DFT results

rhombohedral LuMoC2 (lutetium molybdenum carbide) in #166
functional: r2SCAN meta-GGA
bulk modulus B: 242 GPa

Sc11Se12 in Cmmm
functional: r2SCAN meta-GGA
bulk modulus B: 80 GPa

orthorhombic Sr3Ag6Sn5 intermetallic in #71
functional: r2SCAN+rVV10
bulk modulus B: 62 GPa

hexagonal Sc3Zr2In3 intermetallic in #193
functional: r2SCAN meta-GGA
bulk modulus B: 79 GPa

monoclinic Ba4Cu2O7 (barium copper oxide) in #12
functional: r2SCAN+U
bulk modulus B: 65 GPa

orthorhombic CaNiIn4 intermetallic in #63
functional: r2SCAN+rVV10
bulk modulus B: 65 GPa

tetragonal lithium metaborate
functional: r2SCAN+rVV10
bulk modulus B: 175 GPa

tetragonal BaSn2P2 (barium tin phosphide) in #105
functional: r2SCAN meta-GGA
bulk modulus B: 39 GPa